HSE06 run on MnWO4 (space group F-43m) finished: largest atomic moment = 4.06 μB, magnetisation = 0.00 T, lead of parallel spins over the best other order = -8 meV per magnetic atom [measured: MnWO4 (P2/c): ordered moment 4.42 μB (for Mn)]
r2SCAN run on orthorhombic VO₂ (space group Imma, orthorhombic) finished: largest atomic moment = 0.86 μB, magnetisation = 0.36 T, size of the spin polarisation at Fermi level = 100 %, lead of parallel spins over the best other order = 42.9 meV per magnetic atom